Simulation summary

Formula, Symmetry, System, Method, Remark, Result, expt.
VAl₃ (vanadium trialuminide), No. 139, "(110) face, outer planes as cut: Al2/AlV/Al2/AlV at depths of 0.0/1.3/2.7/4.0 Å, axes: 3.8 × 3.8 × 8.3 Å", rev-vdW-DF2, not checked against measurements, work function Φ 4.1 eV, -
Ni₂Si (dinickel silicide), No. 62, "(001) face, outer planes as cut: Ni/Ni/Si/Ni at depths of 0.0/0.9/1.2/1.9 Å, axes: 5.0 × 3.7 × 7.0 Å", r2SCAN+rVV10//rev-vdW-DF2, not checked against measurements, work function Φ 4.4 eV, Ni2Si (Pnma): work function = 4.94 eV
clean c-TaN(100) with a distorted structure, -, -, PBEsol on r2SCAN+rVV10 geometries, "the thin slab distorts; the surface is metastable, as it has a lower form", work function Φ 3.5 eV, -
Cu(100) with 1/4 ML of substitutional W in the topmost layer, -, -, RPBE, the added element's arrangement is assumed, work function Φ 4.4 eV, -
VSi₂ (vanadium disilicide), No. 180, "(20-21) face, outer planes as cut: VSi2/V/Si2/Si at depths of 0.0/0.6/0.7/1.2 Å", r2SCAN+rVV10//rev-vdW-DF2, not checked against measurements, work function Φ 4.5 eV, VSi2 (P6222): work function = 3.2 eV (298 K)
RuAl (ruthenium aluminide), No. 221, "(301) face, unreconstructed, vicinal to Al-ended (100), second lowest-energy edge termination in PBEsol at midway chemical potentials, whose least coordinated atom is Al with 8 neighbours, with 0.5 fewer Al atoms per period than the crystal and its terraces would have", RPBE on rescaled PBEsol geometries, not checked against measurements, work function Φ 3.9 eV, -
Ag (silver), No. 225, "(100) face, surface relaxed with 1×1 periodicity, 16.4 Å slab terminated at a 2.05 Å interplanar gap", DFT (r2SCAN), -, work function Φ 4.2 eV, "work function = 4.64 eV (fcc, single crystal, (100) face)"
Ru(0001) with Pd in a quarter of its top layer, -, -, r2SCAN+rVV10, the added element's arrangement is assumed, work function Φ 5.1 eV, -
Co (cobalt), No. 194, "cleavage through a sheet of In on Co sites in the (0001) plane, In coverage 4.78 atoms nm⁻² or 1 per 4 primitive 1×1 cells, no net cell charge, cleavage through a 1.98 Å interlayer gap, In on the relaxed free surface after separation", DFT-PBEsol, -, work function Φ (of the face with In) 4.4 eV, -
Al (aluminum), No. 225, "cleavage through a sheet of Cd on Al sites in the (111) plane, Cd coverage 3.63 atoms nm⁻² or 1 per 4 primitive 1×1 cells, no net cell charge, cleavage through a 2.30 Å interlayer gap, Cd on the relaxed free surface after separation", DFT (r2SCAN), -, work function Φ (of the face with Cd) 4.0 eV, -
CuAl₂ (copper dialuminide), No. 140, "(111) face, outer planes as cut: Al/Al2/Al/Cu2 at depths of 0.0/0.6/1.2/1.4 Å, axes: 6.0 × 6.0 × 4.9 Å", r2SCAN+rVV10//rev-vdW-DF2, not checked against measurements, work function Φ 4.3 eV, -
Mg(0001) surface, -, -, DFT-PBEsol, -, work function Φ 3.9 eV, -